K2Dy4Cu4Se9 (C2/m) | r2SCAN | number of electrons in occupied 3p states per K atom: 6.0 | occupied K 3p band center relative to the valence band maximum: -14.08 eV | number of electrons in occupied 5d states per Dy atom: 1.9 | number of electrons in occupied 3d states per Cu atom: 9.8 | occupied Cu 3d band center relative to the valence band maximum: -2.00 eV | number of electrons in occupied 4p states per Se atom: 4.8
Sc3Au4Ge2Si2 (Immm) | r2SCAN | number of electrons in occupied 3d states per Sc atom: 1.9 | occupied Sc 3d band center relative to the Fermi level: -2.37 eV | number of electrons in occupied 5d states per Au atom: 9.6 | occupied Au 5d band center relative to the Fermi level: -5.98 eV | number of electrons in occupied 4s states per Ge atom: 1.4 | occupied Ge 4s band center relative to the Fermi level: -9.53 eV
RbCsGeTe₃ (C2/m) | r²SCAN+rVV10 | number of electrons in occupied 4p states per Ge atom: 2.5 | number of electrons in occupied 5s states per Te atom: 1.8 | occupied Te 5s band center relative to the valence band maximum: -10.00 eV | number of electrons in occupied 5p states per Te atom: 4.6 | occupied Te 5p band center relative to the valence band maximum: -1.31 eV
W2O2(PO4)(P2O7) (P-1) | r²SCAN+U | number of electrons in occupied 5d states per W atom: 3.2 | occupied W 5d band center relative to the valence band maximum: -5.57 eV | number of electrons in occupied 3p states per P atom: 1.0 | occupied P 3p band center relative to the valence band maximum: -7.30 eV | number of electrons in occupied 2p states per O atom: 4.9 | occupied O 2p band center relative to the valence band maximum: -4.75 eV
PbSrBa₂S₄ (Imma) | r²SCAN+rVV10 | number of electrons in occupied 5p states per Ba atom: 6.0 | occupied Ba 5p band center relative to the valence band maximum: -11.94 eV | number of electrons in occupied 6s states per Pb atom: 2.0 | occupied Pb 6s band center relative to the valence band maximum: -6.45 eV | number of electrons in occupied 6p states per Pb atom: 1.6 | number of electrons in occupied 3p states per S atom: 5.3
MnSbO₆P (Pbcn) | r²SCAN+U | number of electrons in occupied 3d states per Mn atom: 5.1 | occupied Mn 3d band center relative to the valence band maximum: -2.09 eV | number of electrons in occupied 5s states per Sb atom: 0.7 | occupied Sb 5s band center relative to the valence band maximum: -9.37 eV | number of electrons in occupied 5p states per Sb atom: 1.1 | occupied Sb 5p band center relative to the valence band maximum: -6.06 eV
HfTaGa (Ima2) | r2SCAN | number of electrons in occupied 5d states per Hf atom: 3.0 | occupied Hf 5d band center relative to the Fermi level: -1.77 eV | number of electrons in occupied 5d states per Ta atom: 3.9 | occupied Ta 5d band center relative to the Fermi level: -1.67 eV | number of electrons in occupied 4s states per Ga atom: 1.0 | occupied Ga 4s band center relative to the Fermi level: -7.09 eV
InZnAuLa (F-43m) | r2SCAN | number of electrons in occupied 5d states per La atom: 2.6 | occupied La 5d band center relative to the Fermi level: -2.81 eV | number of electrons in occupied 4f states per La atom: 0.2 | occupied La 4f band center relative to the Fermi level: -1.99 eV | number of electrons in occupied 5d states per Au atom: 9.6 | occupied Au 5d band center relative to the Fermi level: -4.86 eV